r2SCAN meta-GGA gives Rh on Ga's site in GaAl3P4 (space group P-43m) (an ordered alloy) a Bader charge of the Rh atom (defect charge +2) of 0.03 e, a Bader charge of the Rh atom (defect charge +1) of 0.05 e and a Bader charge of the Rh atom (defect charge -1) of 0.07 e.
r2SCAN+rVV10 gives Rh on Cd's site in zinc-blende CdTe (space group F-43m) (remark: this charge state isn't settled) a Bader charge of the Rh atom (defect charge +1) of 0.06 e.